amorphous 1:3:2 indium-gallium-zinc oxide, Ga atom (bonded to 4 O at 1.82 to 1.85 Å), pristine, quenched model 5 by HSE06 on r2SCAN geometries (remark: such values missed their lab check; a learned potential made the glass) => ⁷¹Ga C_Q -7.0 MHz
amorphous HfO2 with 6.7 OH groups/nm², Al atom (bonded to 3 C, and to O of the surface) of intact adsorbed AlMe3, adsorbed at an areal density of 0.84/nm² by r2SCAN+rVV10 (remark: one small patch, and a learned potential made the glass; a bond of the surface opens) => shortest Al-C bond distance 1.96 Å, longest Al-C bond distance 2.07 Å, Al–O bond length to the surface 1.81 Å, vertical position with respect to the top non-H surface atom prior to adsorption 1.5 Å
bulk CaF2 in Fm-3m, etch reaction CaF2(s) + 2 HCl(g) → CaCl2(g) + 2 HF(g) by ωB97M-V//r2SCAN+rVV10 (remark: only r2SCAN+rVV10 has a lab check's verdict) => overall energy of reaction per atom etched 4.06 eV
Al at the fcc Cu Σ7 (321)[-111] symmetric tilt GB, solute replacing Cu at 1.1 Å from the GB plane, coverage of 1 atom per 0.96 nm² by r²SCAN (remark: this method missed its lab check) => energy of the segregated solute minus that of the solute on a substitutional site in bulk Cu -0.03 eV
monoclinic ZrO2 in P21/c, Hg on Zr's site, net spin 1 μB at charge +1 and 0 μB at charge 0, in a metastable form at charge +1 by HISS (remark: the host also self-traps holes; such values missed their lab check) => vertical emission energy for radiative hole capture at charge state 0 0.34 eV, vertical valence-band-to-defect transition energy, initial charge +1 2.46 eV
wurtzite AlN with Li on 12.5% of the cation sites and V on 12.5% of the cation sites, stress-free, one quasi-random Al36Li6V6N48 cell by r2SCAN+rVV10 => mass density 3.260 g/cm3
ZrSiO4 in I41/amd, Ga on Zr's site, with the pure elements as reservoirs by rev-vdW-DF2 with HSE06 band edges (remark: not checked against measurements) => formation energy ΔEf with the Fermi level at the center of the bandgap 6.70 eV, energetically most favorable charge state, Fermi level halfway between VBM and CBM -1 e
the gas-phase dissociative ionization e⁻ + YCl2(NHMe) → YCl(NHMe)⁺ + Cl + 2 e⁻ by ωB97M-V//ωB97X-D3(BJ) (remark: not checked against measurements) => thermodynamic threshold (T = 0 K) 11.31 eV
AlN(10-10) (clean surface), etch step SOCl2(g) → Cl (on 1 Al) + SOCl (on 1 Al and 1 N) (SOCl2 breaking its S-Cl bond), 0.93 nm² surface cell by HSE06-D3(BJ)//r2SCAN+rVV10 (remark: not checked against measurements) => energy of reaction (infinitely separated reactants to product) -5.20 eV
uncovered RuAl(110) substrate, recoil ejection of Al from the surface, kick along the outward normal to the Al atom, which has 6 Al-Ru and 4 Al-Al bonds to the surface and lies 0.01 Å below the highest atom, 1.00 nm² cell at 0 K by r2SCAN+rVV10 on r2SCAN geometries (remark: not checked against measurements; r2SCAN probably overstates the slab's magnetism) => rigid dissociation energy for loss of neutral Al (no atoms relaxed) 7.36 eV
cleavage of iodine from surface-bound AlBrI2, with AlBrI and I both staying adsorbed, on Al3Ta(110) terminated by aluminum by harmonic transition-state theory on r2SCAN+rVV10//rev-vdW-DF2 (remark: the same calculation in rev-vdW-DF2 missed its lab check on barriers) => log10 k_fwd (s⁻¹) at 200 °C 8.3, log10 k_fwd (s⁻¹) at 300 °C 9.0, log10 k_fwd (s⁻¹) at 400 °C 9.5, log10 of the reverse rate constant in s⁻¹ at 300 °C, per site at unit coverages 11.4, log10 of the reaction probability per gas-surface collision at 300 °C 0.0
•N≡Si2Ga center near the Si3N4 interface with polar Al0.25Ga0.75N surfaces, 1.1 Å into the amorphous Si3N4 from interface 1, the metal face, (0001), of Al0.25Ga0.75N against Si3N4, total charge 0, reaction: N-H + H′2 → N-H′ + HH′ by r2SCAN+rVV10 (remark: one path at one site in one model; an end point may not be fully relaxed; more than one step, with one saddle converged; the path dips below its start; not checked against measurements) => energy barrier from the initial state to the transition state 1.61 eV